Task: estimate the HSE result for the (100) surface of BeHgZn3Te5 in Imm2 (8.5 Å film).
Answer: EA 3.41 eV

Q: What does HSE06@PBE give for the (11-20) surface of Pb3SSe2 in P-3m1 (8.5 Å film)?
A: The EA is 3.27 eV.